Computed values

tetragonal K5Sr2Bi3 in I4/mmm
functional: PBEsol
heat of formation: -0.55 eV per atom

Fe2Bi2Pb4O13 in Imm2
functional: PBE+U
heat of formation: -1.40 eV per atom

tetragonal Co2Ni in I4/mcm
functional: LDA
remark: doubtful: it includes the strain energy of another functional's geometry
heat of formation: 0.28 eV per atom

hexagonal TaB2
functional: r2SCAN
heat of formation: -0.66 eV per atom
measured: formation enthalpy -209.2 kJ/mol (298 K)